- amorphous InGaZnO4 of low density (5.53 g/cm³), In atom (bonded to 5 O at 2.03 to 2.29 Å), defect-free, quenched sample 4: r2SCAN with semicore states (remark: such values missed their lab check, which had only other elements; a learned potential made the glass) quadrupole coupling C_Q of ¹¹⁵In -231 MHz